First-principles data

crystal, space group, functional, result
NaAgCdSiTe4, I-4, DFT-PBEsol, formation enthalpy -0.3 eV atom⁻¹
Na2PbGeTe4, I-42m, PET-MAD-S 1.6 (machine-learned potential), volume 31 Å^3/atom